Task: estimate the r2SCAN molecular dynamics result for one impact of a neutral 5 eV F atom on F/Si(100)-(2×1) (two F per dimer, one on each atom) (incident along the normal, aimed at a point 0.1 Å from the highest Si atom, on a line that passes 0.59 Å from F 1.5 Å above the top and 0.10 Å from Si at the top, slab at 0 K, depths below the host's highest atom, negative above it) (remark: the total energy wasn't well conserved; one trajectory, not a mean).
Answer: gain in potential energy (at 1.2 fs) -0.24 eV, gain in potential energy (at 9.9 fs) -0.18 eV, gain in potential energy (at 18.8 fs) 0.80 eV, gain in potential energy (at 32.9 fs) 0.39 eV, gain in potential energy (at 48.7 fs) 0.24 eV and gain in potential energy (at 66.1 fs) -0.13 eV

Task: estimate the r2SCAN molecular dynamics result for one impact of a neutral 25 eV Xe atom on Cl:Si₀.₅Ge₀.₅(100)-2×1 with one terminal Cl on each of the two atoms of every dimer (incident along the normal, aimed at a point 0.1 Å from the highest Si atom, on a line that passes 0.64 Å from Cl 1.9 Å above the top and 0.10 Å from Si at the top, slab at 0 K, depths below the host's highest atom, negative above it) (remark: one trajectory, not a mean).
Answer: gain in potential energy (at 1.3 fs) -0.02 eV, gain in potential energy (at 11.6 fs) 0.03 eV, gain in potential energy (at 22.3 fs) 0.58 eV, gain in potential energy (at 33.4 fs) 3.45 eV, gain in potential energy (at 43.3 fs) 6.74 eV and gain in potential energy (at 46.2 fs) 6.72 eV

Task: estimate the r2SCAN molecular dynamics result for the recoil ejection of Br from the surface of surface formed when 3.1 Br atoms per nm² are added to clean Ge(100) with p(2×2) dimer buckling (kick along the outward normal to the Br atom, which has 1 Br-Ge bond to the surface and is outermost, 1.28 nm² cell at 0 K, one trajectory after a recoil of 3.893 eV).
Answer: gain in potential energy (at 17.31 fs) 0.68 eV, gain in potential energy (at 38.36 fs) 1.58 eV, gain in potential energy (at 64.44 fs) 2.32 eV, gain in potential energy (at 97.89 fs) 2.85 eV and gain in potential energy (at 133.89 fs) 2.98 eV

Q: What does r2SCAN molecular dynamics give for one impact of a neutral 50 eV Ar atom on adsorbate-free TiN(100) (incident at 75° from the normal, on a line that passes 1.24 Å from N at the top and 1.97 Å from Ti 0.2 Å below the top, slab at 0 K, depths below the host's highest atom, negative above it) (remark: one trajectory, not a mean)?
A: The gain in potential energy (at 25.9 fs) is -0.04 eV, the gain in potential energy (at 30.1 fs) is 0.02 eV, the gain in potential energy (at 59.6 fs) is 1.67 eV, the gain in potential energy (at 70 fs) is 5.05 eV, the gain in potential energy (at 86 fs) is 4.83 eV and the gain in potential energy (at 121.9 fs) is 3.13 eV.

Task: estimate the r2SCAN molecular dynamics result for the recoil ejection of In from the surface of bare bixbyite In2O3(111) (kick 25° from the outward normal at a random open azimuth to the In atom, which has 5 In-O bonds to the surface and lies 0.87 Å below the highest atom, 1.78 nm² cell at 0 K, one trajectory after a recoil of 17.47 eV).
Answer: gain in potential energy (at 11.42 fs) 1.45 eV, gain in potential energy (at 22.16 fs) 3.28 eV, gain in potential energy (at 33.76 fs) 4.79 eV, gain in potential energy (at 46.1 fs) 5.76 eV, gain in potential energy (at 59.28 fs) 7.47 eV and gain in potential energy (at 73.63 fs) 8.71 eV

Q: What does r2SCAN molecular dynamics give for the recoil ejection of W from the surface of tungsten (110) (clean starting surface, added hydrogen coverage 7.1 nm⁻²) (kick along the outward normal to the W atom, which has 10 W-W and 3 W-H bonds to the surface and lies 1.07 Å below the highest atom, 0.85 nm² cell at 0 K, one trajectory after a recoil of 11.34 eV)?
A: The gain in potential energy (at 16.19 fs) is 1.35 eV, the gain in potential energy (at 31.59 fs) is 2.93 eV, the gain in potential energy (at 49.19 fs) is 4.58 eV, the gain in potential energy (at 71.19 fs) is 6.48 eV, the gain in potential energy (at 95.39 fs) is 7.99 eV and the gain in potential energy (at 127.33 fs) is 9.20 eV.

Q: What does r2SCAN molecular dynamics give for the recoil ejection of HfF from the surface of initially bare amorphous HfO2, then modified (added HF: 0.8 per nm²) (kick along the outward normal to the group HfF as a whole, which has 5 Hf-O bonds to the surface and whose Hf lies 2.00 Å below the highest atom, 1.19 nm² cell at 0 K, one trajectory after a recoil of 27.29 eV) (remark: a learned potential made the glass)?
A: The gain in potential energy (at 91.3 fs) is 12.43 eV, the gain in potential energy (at 110.8 fs) is 13.41 eV, the gain in potential energy (at 128.8 fs) is 14.55 eV, the gain in potential energy (at 149.8 fs) is 15.30 eV, the gain in potential energy (at 170.8 fs) is 16.13 eV and the gain in potential energy (at 194.8 fs) is 16.35 eV.

Task: estimate the r2SCAN molecular dynamics result for the recoil ejection of AlF from the surface of aluminum (111) (clean starting surface, added fluorine coverage 3.6 nm⁻²) (kick along the outward normal to the group AlF as a whole, which has 3 Al-Al and 2 Al-F bonds to the surface and whose Al lies 1.57 Å below the highest atom, 0.83 nm² cell at 0 K, one trajectory after a recoil of 5.645 eV).
Answer: gain in potential energy (at 12.34 fs) 1.07 eV, gain in potential energy (at 24.54 fs) 2.47 eV, gain in potential energy (at 40.47 fs) 3.41 eV, gain in potential energy (at 69.89 fs) 3.63 eV, gain in potential energy (at 112.39 fs) 3.45 eV and gain in potential energy (at 167.96 fs) 4.32 eV

Q: What does r2SCAN molecular dynamics give for the recoil ejection of MoF2 from the surface of initially bare Mo(110), then modified (added F: 4.8 per nm²) (kick along the outward normal to the group MoF2 as a whole with ligands that it shared with its neighbours, which has 10 Mo-Mo and 4 F-Mo bonds to the surface and whose Mo lies 1.37 Å below the highest atom, 0.84 nm² cell at 0 K, one trajectory after a recoil of 10.04 eV)?
A: The gain in potential energy (at 14.84 fs) is 1.74 eV, the gain in potential energy (at 30.23 fs) is 3.69 eV, the gain in potential energy (at 50.04 fs) is 5.14 eV, the gain in potential energy (at 69.48 fs) is 5.97 eV, the gain in potential energy (at 95.64 fs) is 6.95 eV and the gain in potential energy (at 125.06 fs) is 7.54 eV.

Task: estimate the r2SCAN molecular dynamics result for the recoil ejection of CuCl from the surface of copper (111) (clean starting surface, added chlorine coverage 9.1 nm⁻²) (kick along the outward normal to the group CuCl as a whole with ligands that it shared with its neighbours, which has 9 Cu-Cu, 2 Cu-Cl and 2 Cl-Cu bonds to the surface and whose Cu lies 1.60 Å below the highest atom, 0.66 nm² cell at 0 K, one trajectory after a recoil of 5.297 eV).
Answer: gain in potential energy (at 150.13 fs) 2.74 eV, gain in potential energy (at 181.39 fs) 3.04 eV, gain in potential energy (at 221.58 fs) 3.25 eV and gain in potential energy (at 270.7 fs) 3.31 eV

Q: What does r2SCAN molecular dynamics give for one impact of a neutral 50 eV Ar atom on one-layer-thick 2D MoS₂ (incident at 55° from the normal, on a line that passes 1.18 Å from S at the top and 1.53 Å from S at the top, slab at 0 K, depths below the host's highest atom, negative above it) (remark: one trajectory, not a mean)?
A: The gain in potential energy (at 139.5 fs) is 11.75 eV and the gain in potential energy (at 679.6 fs) is 7.31 eV.

Task: estimate the r2SCAN molecular dynamics result for the recoil ejection of F from the surface of fluorinated α-Al2O3(0001), with 15.3 bridging F per nm² (kick 25° from the outward normal at a random open azimuth to the F atom, which has 2 F-Al bonds to the surface and is outermost, 1.37 nm² cell at 0 K, one trajectory after a recoil of 9.549 eV).
Answer: gain in potential energy (at 67.68 fs) 7.78 eV